Calculated properties

With HSE06, we obtain for monoclinic YC2 in C2/m an energy of formation of -0.35 eV per atom. In the lab, YC2 (I4/mmm) shows a formation enthalpy of -26 kcal/mol, or -0.376 eV/atom (298.15 K). With r2SCAN, we obtain for trigonal RuAgF6 in P-31c an energy of formation of -1.85 eV per atom. Calculations on trigonal CsAgPtF6 in P312 with PBEsol yield an energy of formation of -1.69 eV per atom. Calculations on monoclinic Sc6Sb4SeS in C2 with PET-MAD-S 1.6 (machine-learned potential) yield an energy of formation of -1.40 eV per atom. With r2SCAN, we obtain for monoclinic TiGa2F8 in C2/m an energy of formation of -3.03 eV per atom. Calculations on tetragonal MgLa2CoAu in P4/mmm with AM05 yield an energy of formation of -0.15 eV per atom. Calculations on triclinic C12H10AgN12 in P-1 with HSE06+D3(BJ) (remark: doubtful: it includes the strain energy of another functional's geometry) yield an energy of formation of 0.14 eV per atom. With BEEF-vdW, we obtain for tetragonal Pt5NiAs in P4/mmm an energy of formation of -0.09 eV per atom. With PBEsol, we obtain for Ti4FeCo3 in I4/mmm (I4/mmm order with 50% unlike pairs) an energy of formation of -0.43 eV per atom. Calculations on tetragonal EuCo4P3 in P4/mmm with r2SCAN yield an energy of formation of -0.76 eV per atom. Calculations on trigonal Ga2Al2NP3 in P3m1 with r2SCAN yield an energy of formation of -0.56 eV per atom. With vdW-DF-cx, we obtain for monoclinic InAg2Sn4 in C2/m (remark: doubtful: it includes the strain energy of another functional's geometry) an energy of formation of 0.02 eV per atom. With MS2, we obtain for Pb2MgZnTe4 in Pm (remark: doubtful: it includes the strain energy of another functional's geometry) an energy of formation of -0.37 eV per atom. Calculations on cubic Fe2AgS4 in Fd-3m with r2SCAN (remark: not the ground state) yield an energy of formation of -0.32 eV per atom. Calculations on SrNiSO6 in P312 with MS1 yield an energy of formation of -1.56 eV per atom. With PET-OMat-S (machine-learned potential), we obtain for orthorhombic Hf3TiRu2 in Amm2 an energy of formation of -0.46 eV per atom.